| compound | space group | method | remark | result |
|---|---|---|---|---|
| Zn2Au4Ce | I4/mmm | r2SCAN | the magnetic order is undecided | highest magnetic moment on any atom 0.94 Bohr magnetons; magnetisation μ$_{0M}$ 0.00 T; absolute value of the spin polarization at E$_F$ 0.00 %; lowest energy among non-FM spin configurations, referenced to FM -1 meV per magnetic atom |
| cubic Ta$_4$Co$_2$N | Fd$\bar{3}$m | r2SCAN | - | highest magnetic moment on any atom 1.34 Bohr magnetons; magnetisation μ$_{0M}$ 0.36 T; absolute value of the spin polarization at E$_F$ 59 %; lowest energy among non-FM spin configurations, referenced to FM 61 meV per magnetic atom |
| orthorhombic CoOs$_3$ | Pmmm | r2SCAN | - | highest magnetic moment on any atom 1.72 Bohr magnetons; magnetisation μ$_{0M}$ 0.06 T; absolute value of the spin polarization at E$_F$ 3 %; lowest energy among non-FM spin configurations, referenced to FM -16 meV per magnetic atom |
| tetragonal MnIrO$_4$ | I4$_1$md | r²SCAN+rVV10 | - | highest magnetic moment on any atom 2.42 Bohr magnetons; magnetisation μ$_{0M}$ 0.00 T; lowest energy among non-FM spin configurations, referenced to FM -32 meV per magnetic atom |